## Al$_{2}$RaS$_{4}$ (I422), temperature: 300
r2SCAN results
phonon thermal conductivity κ$_{ph}$ in the direction where it is highest, from the Boltzmann equation with r2SCAN at 300 K: 9.85 W/m-K
average LTC at 300 K excluding isotope scattering, from r2SCAN Boltzmann transport calculations: 4.61 W/m-K
four-phonon scattering fraction for heat-carrying modes at 300 K from the Boltzmann transport equation with r2SCAN: 9 %
Λ$_{50}$ at 300 K (phonon BTE, r2SCAN): 13.7 nm

## Zn$_{4}$BaAs$_{2}$ (Cmmm)
r²SCAN+rVV10, from the optical spectrum results
plasma frequency ω$_{p}$ of the free electrons: 3.99 eV

## Na2SnGeF6 (R3m)
r2SCAN results
magnetic moment per atom: 0.00 μB per atom

## cesium strontium iodide (CsSrI$_{3}$) (Cmcm)
r²SCAN+rVV10 results
static relative permittivity: 5.9

## LiCrS2 (R3m)
r2SCAN results
maximum eigenvalue of the hole effective-mass tensor: 2.76 m_e
vertical energy spacing from the valence band edge to the next band below: 0.07 eV
minimum energy separation to the next conduction band for states near the CBM: 0.13 eV
smallest energy separation to the next band among states near the valence band maximum: 0.00 eV

## ThSe2 (P-62m)
HSE06 results
calculated smallest direct band-gap energy E$_{g}$,dir: 0.53 eV

## ScCN$_{2}$F (Amm2)
HSE06 results
calculated band gap E$_{g}$: 3.81 eV

## RuCo$_{3}$As$_{12}$ (R$\bar{3}$)
a learned potential, at 300 K with vibrations, on a structure that the potential relaxed and DFT didn't results
vibrationally corrected equilibrium volume at 300 K (machine learning interatomic potential): 17.70 Å3/atom